formula, system, functional, surface energy [J/m2]
heterogenite-3R (HCoO2), "(10-10) facet, film 4.1 angstroms in thickness", r2SCAN+rVV10, 2.64